Simulation summary

formula	system	functional	remark	relative weight of the specified vibration in the band [%]
amorphous SiO2 surface with 4.1 OH groups per nm²	band of the bend of OH bonded to Si (mixed with the Si-O stretch of OH bonded to Si; the 2nd highest in wavenumber of 3 such; one mode per cell) at the reacting site after the step O-H* + SiMe2(NMe2)2 → O-SiMe(NMe2)2* + CH4, simulation cell of 1.5 nm²	r²SCAN+rVV10	one small patch, and a learned potential made the glass; the product may have lower forms	63